Calculated properties

crystal, symmetry, system, theory, remark, volume change [%]
Ge3Si2C, "P3m1, trigonal", 2 GPa, r2SCAN, -, -2.030
ZrTi4Se10, "P-3m1, trigonal", 1 GPa, r²SCAN+D3(BJ), -, -2.902
SrAu5Zn, "I-4m2, tetragonal", 2.5 GPa, r2SCAN, -, -2.228
Rb4HfS4, I-42m, at 2 GPa, HSE06, -, -19.74
Ba3FeSn2O9, "P-3m1, trigonal", 10 GPa, r2SCAN, -, -5.498
Zr4S5Se2Te, "P3m1, trigonal", 4 GPa, r²SCAN+D3(BJ), -, -8.711
WS2, "P-6m2, hexagonal", 0.5 GPa, HSE06+D3, -, -1.488
Sc4RhAu2Ga, "R-3m, rhombohedral", 4.5 GPa, r2SCAN, -, -3.586
C3H5AuClN, "P2_1/m, monoclinic", 2 GPa, r²SCAN+D3(BJ), -, -11.03
C8H10N2, "P2_1/c, monoclinic", 2 GPa, r²SCAN+D3(BJ), doubtful, -10.35
F, R-3m, at 2 GPa, HSE06+D3, doubtful: two programs disagree under rVV10, -18.04
Fe4Pt5Ni, P4/mmm, at 3 GPa, r2SCAN, -, -1.283
CrPd5Te, P4/mmm, at 16 GPa, r2SCAN, -, -8.468
anti-ThCr2Si2-type Dy2BiO2, -, 5 GPa, PBEsol, -, -6.994
C4H20B4Cl2N2O6, P-1, at 0.5 GPa, HSE06+D3, -, -3.326
Y4Zn3Ga, "R-3m, rhombohedral", 3 GPa, r2SCAN, -, -4.034